Calculated properties

Within RPBE, a 4-atom Sb cluster on bare tetragonal W2N(001), of the β-Mo2N type (lowest form found, unreacted with the surface) (remark: the same calculation in r2SCAN+rVV10 missed its lab check; the surface is metastable, as it has a lower form) is found to have an energy gain per atom on clustering of isolated adatoms (positive if clustering is favorable) of -0.63 eV, a detachment energy of one atom to an isolated adatom of -0.25 eV, a cohesive energy per atom of the adsorbed cluster, including its bonding to the surface, vs. free atoms (positive = bound) of 3.56 eV and a dissociation energy into adsorbed 2-atom and 2-atom clusters of 1.67 eV.
Within HSE06 hybrid DFT, the (C_O–C_O) defect complex in monoclinic hafnium(IV) oxide [P21/c, No. 14] (most stable configuration of each charge state) (remark: the supercell may bias an open shell's anisotropy; not checked against measurements) is found to have a gradient of formation energy against tensile biaxial strain, (001) plane, charge +1, p-type limit (E_F at VBM) of -61 meV/% and a formation energy change per unit tensile strain under [100] uniaxial stress, q = +1, E_F at the valence band maximum of -43 meV/%.
Within r²SCAN+rVV10, W(CO)6 on O-capped TiN(111), one full O layer on the next layer's N sites (molecularly adsorbed at 1.08 per nm²) (remark: an idealized termination) is found to have a total Bader charge summed over the adsorbate atoms, net of nuclear charge of 0.00 e and an adsorption-induced work function change of -0.04 eV.
an otherwise bare amorphous InGaZnO4 slab carrying 12.0 adsorbed HF per nm² (1.16 nm² surface cell) was studied in r²SCAN+rVV10 (remark: a rebuilt layer, which a real surface needn't reach; one patch of a glass that a learned potential made), where its E_VBM − E_vac for the upper half of the slab equals -8.36 eV and its CBM of the slab's upper half vs. vacuum equals -4.62 eV.
Within r²SCAN+rVV10, the band of the umbrella of SiH3 bonded to Ge (one mode per cell) at the reacting site after the step SiH3Cl(g) → SiH3* + Cl* (at neighbouring atoms of two dimers in one row (bare Ge and bare Ge)) on otherwise H-terminated Si(001)-2×1 (cell area 2.4 nm²) (remark: the product may have lower forms) is found to have a harm. freq. of 853 1/cm and a harmonic vibrational frequency upon H-to-D isotopic substitution of 631 1/cm.
Within r²SCAN-D4//ωB97X-D3(BJ), the gas-phase dissociative electron attachment e⁻ + MoPhCl5 → MoCl5 + Ph⁻ (remark: not checked against measurements) is found to have a thermodynamic energy threshold E_thr at 0 K of -0.04 eV.
Within scalar-relativistic r²SCAN, an isolated pair of neutral Mg and Sb atoms (lowest electronic state found) is found to have an E(HOMO) at a distance of 0.2 Å of -2.12 eV, an E(HOMO) at a distance of 0.25 Å of -2.34 eV, an E(HOMO) at a distance of 0.3 Å of -4.09 eV, an E(HOMO) at a distance of 0.35 Å of -2.59 eV, an E(HOMO) at a distance of 0.45 Å of -1.81 eV and an E(HOMO) at a distance of 0.5 Å of -1.97 eV.
The In_Au defect in gold [Fm-3m, No. 225] was studied in PBEsol + defect scattering theory, where its specific residual resistivity (dilute limit) equals 1.11 μΩ cm per at.%.
Within r²SCAN+rVV10, a rearranged form of α-cristobalite SiO2(101) with NH2, after replacing 2.5 NH2 per nm² by Cl (1.63 nm² surface cell) (remark: the surface is metastable, as it has a lower form) is found to have a number of back bonds broken in the simulation cell of 0.0.
the reaction Ni(CH2CHCH2)Cp(g) + 3 SiH2I2(g) → NiSi2(s) + CpH(g) + CH3CHCH2(g) + SiI2(g) + 4 HI(g) was studied in ωB97M(2) with measured sublimation enthalpies and rev-vdW-DF2's formation energy of the solid (remark: the same calculation in ωB97M-V missed its lab check), where its heat of reaction at 298 K (ΔH) equals 3.08 eV.
One NO molecule in amorphous carbon-doped silicon oxide (SiCOH) with a methyl/Si molar ratio of two thirds (represented by Si27C18O45H54) was studied in r²SCAN on r²SCAN+rVV10 geometries (remark: not checked against measurements; the glass is a bond-switching model; the search can miss sites where the gas takes an electron or reacts; in some cells one of the path's saddles is unconfirmed, so the barrier may be too low, or the top is approximate, as no saddle converged, or what the saddle joins is unconfirmed), where its median permeation activation energy E_P (5 cells, maximum along the most favorable pathway through the glass, measured from the free gas) equals 0.24 eV.
Within HSE06-D3(BJ)//r²SCAN+rVV10, the etch step *OH + *OH → *O + H2O(g) (H2O forming from OH and a neighbouring OH; once the site has reacted with 2 HF) on (001)-oriented tetragonal SrTiO3 with a clean SrO-terminated surface (1.21 nm² surface cell) (remark: not checked against measurements; a better way to the gas may need less; the initial surface may have a lower form) is found to have an overall barrier height with desorption, max(E_j − E_i) for state j after state i of 2.00 eV.